According to CCSD(T)//ωB97X-D3(BJ), the gas-phase dissociative ionization e⁻ + LaPhCl2 → LaCl2 + Ph⁺ + 2 e⁻ (remark: not checked against measurements) has a thermochemical threshold at 0 K of 11.68 eV. At the CCSD(T)//ωB97X-D3(BJ) level, the gas-phase dissociative ionization e⁻ + InCpMe2 → InMe2⁺ + Cp + 2 e⁻ (remark: not checked against measurements) shows a thermochemical threshold at 0 K of 8.51 eV.